Calculated properties

We ran DFT-r2SCAN on Cr solute atom at the [1-10]-axis Σ3 symmetric tilt CSL boundary on the (111) plane of bcc Mo (areal solute density 1/0.69 nm⁻²) (remark: not checked against measurements) and found that its surface binding energy of the solute relative to a substitutional site in bulk Mo, negative for binding, at the most stable site on either fracture surface is -0.54 eV.